First-principles data

Crystal	Space group	Functional	Volume per atom [Å³ per atom]
Fe2Mn3Ge2Si	Cm, #8	DFT-r2SCAN	13.7
Th2Mg7O11	P4/nmm, #129	r2SCAN+U	11.0